DFT results

LaIrAl4 (Cmcm) | r2SCAN | DOS at the Fermi level (SOC included) 0.34 per eV per atom | cohesive energy with SOC 4.83 eV per atom